DFT results

Crystal, Space group, System, Theory, Remark, Result
Co5Se8, F-43m, "(001) surface, 14.5 Å film", DFT-PBEsol, -, density of states within about 0.2 eV of the Fermi level 0.641 states/eV per atom
LaY2RhPd2Sn3, Amm2, "(010) surface, 12.9 Å film", GAM, -, density of states within about 0.2 eV of the Fermi level 0.588 states/eV per atom
Pt2AuSn6, P-31m, "(10-10) surface, 5.8 Å film", DFT-PBEsol, -, density of states within about 0.2 eV of the Fermi level 0.446 states/eV per atom
Ag4Pd5, I4/mmm, "(100)-oriented surface, thickness t = 4.2 Å", DFT-r2SCAN, -, density of states within about 0.2 eV of the Fermi level 1.153 states/eV per atom
CoFe2Pt, I-4m2, "(100)-oriented surface, thickness t = 7.2 Å", DFT-HSE06, "doubtful: the cells may be in different spin or electronic states, so their differences needn't come from the stated change", density of states within about 0.2 eV of the Fermi level 0.237 states/eV per atom; spin polarisation near the Fermi level -13.82 %; largest spin moment on one atom 3.403 μB
AsNbP2Ta2, -, "(010) film, ~15 Å thick ({10-10} of the parent hexagonal lattice)", BEEF-vdW, -, density of states within about 0.2 eV of the Fermi level 0.370 states/eV per atom
BaGa2Ge2, I4/mmm, "(100)-oriented surface, thickness t = 8.9 Å", HSE12s, -, density of states within about 0.2 eV of the Fermi level 0.318 states/eV per atom
FeNi8Pt2, -, "(100) film, roughly 12 angstroms thick, using the ordered phase's crystallographic axes", DFT-HSE06, -, density of states within about 0.2 eV of the Fermi level 0.234 states/eV per atom; spin polarisation near the Fermi level 1.70 %; largest spin moment on one atom 3.426 μB